Task: estimate the r²SCAN result for an N vacancy with added H near the interface of Si₃N₄ on the polar faces of GaN (distance from interface 1 3.9 Å, within GaN, (0001) Ga-face in contact with Si₃N₄) (remark: one site in one model; not checked against measurements).
Answer: binding energy (positive if bound) relative to interstitial H 4.9 Å into the GaN (Fermi level at the CBM of GaN) 1.71 eV